r2SCAN+rVV10 predicts that TiIn7Ga8Sb16 (space group I-42m) has a formation energy of -0.2 eV/atom.

DFT-r2SCAN gives Rb2AgAsS4 (space group P-1) a shear modulus of 8 GPa and a Young's modulus of 21 GPa.

r2SCAN+rVV10 predicts that orthorhombic In3Hg3Sc2 (space group Pmmm) has a volume of 21 Å³/atom.

r2SCAN, against HSE06's band edges gives interstitial F in Sr2SnO4 (space group Cmce) a defect's acceptor level, above the valence-band top of 1.64 eV and a defect's deepest level, from the nearer band edge of 1.64 eV.

DFT-r2SCAN predicts that tetragonal BaSe3 (space group P-421m) has a formation energy of -1.2 eV/atom.

the study of a defect in HSE06 (with r2SCAN's lattice and size correction) predicts that the point defect Ca_Na in cubic IrBaNaH6 (space group F-43m) has a defect's deepest level by HSE06, from the nearer band edge of 0.21 eV and a dopant donor level below the conduction-band bottom, by HSE06 of 0.21 eV.

DFT-r2SCAN gives the (310) facet of monoclinic IrMn3Sc2 (space group C2/m) a work function of 3.9 eV.

DFT-r2SCAN gives tetragonal Zn5Se4S (space group I-4m2) a volume of 22 Å³/atom.

DFT-r2SCAN predicts that triclinic CdAg7Li4 (space group P-1) has a bulk modulus of 64 GPa.

r2SCAN+rVV10 gives the (001) facet of monoclinic BaSbBr (space group P21/m) an ionization potential of 3.6 eV.

DFT-r2SCAN gives Co2VSn (space group Fm-3m) an elongation of the equilibrium shape of 1, a flatness of the equilibrium shape of 1, a mean surface energy of the equilibrium shape of 1.924 J/m², a formation energy of a 5 nm particle of 0.121 eV per atom and a sphericity of the equilibrium shape of 0.96.

r2SCAN0 gives cubic Hf7CeO16 (space group Fm-3m) a calculated band gap of 4.8 eV.

DFT-r2SCAN predicts that CuPtPSe2 (space group Cmc21) has a density of 8.03 g/cm³, an energy above competing phases of 20 meV/atom, a cohesive energy of 4.04 eV/atom and a states at Fermi level of 0.08 per eV per atom.

r2SCAN+rVV10 predicts that cubic In5Se8 (space group F-43m) has a formation energy of -0.6 eV/atom.

DFT-r2SCAN predicts that monoclinic In5Co2Ti2Zr2 (space group P2/m) has a magnetic moment of 0.0 μB/atom.

DFT-r2SCAN predicts that monoclinic Ag24Sb7NS32 (space group Cm) has a density of 4.97 g/cm³, an energy above competing phases of 69 meV/atom and a cohesive energy of 3.02 eV/atom.

DFT-HSE06 predicts that orthorhombic ZnCa2TeS2 (space group Cmc21) has a calculated least direct gap of 3.50 eV, a calculated band gap with spin-orbit coupling of 3.29 eV, a density of 3.07 g/cm³ and an energy above competing phases of 227 meV/atom.

DFT-r2SCAN gives monoclinic Pt8Sm3Ge3 (space group C2/m) (remark: 4f moments left out) a magnetic moment of 0.0 μB/atom.

DFT-PBEsol predicts that EuRh3B (space group Pm-3m) has an energy to lift an f electron into the empty bands, in the Hubbard-I limit of 5.7 eV.

DFT-HSE06 gives rhombohedral Pb3B2O6 (space group R-3) a calculated band gap of 2.9 eV.

DFT-PBEsol predicts that Ti5MoN6 (space group C2/m) (compare: mixture) has a volume in PBEsol of 9.36 Å³ per atom and a formation energy in PBEsol of -1.672 eV per atom.

DFT-r2SCAN gives orthorhombic HfCaTlF7 (space group Cmcm) an adsorption energy of CO by the try's functional of -0.28 eV and a length of the adsorbed CO's bond of 1.124 Å.

RPBE predicts that triclinic Pd13B2 (space group P-1) has an adsorption energy of H by RPBE of -0.36 eV.

r2SCAN+rVV10 gives Ag8NiSn3Te4S8 (space group Cm) a shear modulus of 11 GPa and a Young's modulus of 31 GPa.